PBE+D3(BJ) gives MgZnCl₄ (P2/m) an ε(0) of 7.4. In the lab, GaP (F-43m) shows a static permittivity of 11.1 (zincblende, 298 K). GGA-PBEsol predicts that 3C-GaP has an ε(0) of 12.7. Experiment gives unstrained SiC (β, F-43m) a static permittivity of 9.72 (300 K). GGA-PBEsol gives 3C-SiC (+2% biaxial strain in the (111) plane) an ε(0) of 10.6. GGA-PBEsol gives Al₄P₃As (Amm2) an ε(0) of 10.8.